Computed values

When CoCuAgPt [Pmmm, #47] is calculated with PET-OMat-S (machine-learned potential), the lowest zone-center optical phonon frequency (negative if imaginary) is 96.92 1/cm. When Al7CuW2Ta [Cm, #8] is calculated with PET-OMAD-S (machine-learned potential), the lowest zone-center optical phonon frequency (negative if imaginary) is 98.98 1/cm. When AgCuAl [P3m1] is calculated with EAM (force field), the lowest zone-center optical phonon frequency (negative if imaginary) is 77.65 1/cm. When δ′-NbN (+2% uniaxial strain along [0001]) is calculated with DFT-PBE, the lowest zone-center optical phonon frequency (negative if imaginary) is 165.9 1/cm.